Calculated properties

formula; symmetry; functional; mean distance d_avg of the 2 nearest atoms from the Ca site [Å]
Rb3KCa2Pb2; Pm; r²SCAN; 3.137